First-principles data

Sn2SiS4 [Cm, monoclinic]
functional: HSE06
remark: doubtful: the cells may differ in a second way, such as a distortion that only some of them made, so their differences needn't come from the stated change
hole mass (harmonic mean over directions): 0.689 m_e

ordered Ba0.25Sr0.5Ca0.25S [Cmmm, orthorhombic]
functional: PBEsol
energy of formation: -2.17 eV per atom

VInSbF6 [P3, trigonal], neutral F vacancy defect (Va_F) (2-fold site), cell size N_atoms = 27
functional: r2SCAN+rVV10
net spin moment of the cell: 8 μB
largest spin moment on one atom: 2.315 μB

ScOF [Fddd, orthorhombic], Ti at the Sc position (Ti_Sc), substituted fraction x = 1/8
functional: MACE-MPA-0 (machine-learned potential)
substitution energy: 1.98 eV

Pt3Cu [P4/mmm], (110) surface, 7.7 Å film
functional: r2SCAN+SOC
remark: doubtful: it includes the strain energy of another functional's geometry
surface energy: 2.05 J/m²

FeBi2F8 [C2/m, monoclinic], (110) facet, 11.5 Å thick layer
functional: PBEsol
electron affinity: 3.54 eV

CaLa2Ir [R-3m, rhombohedral], (11-20) facet, 4.1 Å thick layer
functional: HSE12+SOC
density of states within about 0.2 eV of the Fermi level: 0.834 states/eV per atom

Y8C3NS4 [R-3m], P substituting for S (site 2 of 2), 1 in 8
functional: HSE06
density of states within about 0.4 eV of the Fermi level: 0.087 states/eV per atom

MgPdAg4Au2 [Fmmm, orthorhombic]
functional: PBEsol
density of states within about 0.4 eV of the Fermi level: 0.328 states/eV per atom
energy of mixing from MgPdAu6 and MgPdAg6 in the I4/mmm structure: 1.284 meV/atom

Ba3La6Co2Cu [P-31m, trigonal]
functional: PET-OMat-S (machine-learned potential)
bulk modulus: 18 GPa

MgPt5Ag2 [I4/mmm, tetragonal], (100) facet, 3.9 Å thick layer
functional: HSE06
remark: doubtful: it includes the strain energy of another functional's geometry
surface energy: 1.69 J/m²

Bi12SnO20 [I23, cubic], S at the O position (S_O) (3-fold site), substituted fraction x = 1/20
functional: HSE06
substitution energy: 1.71 eV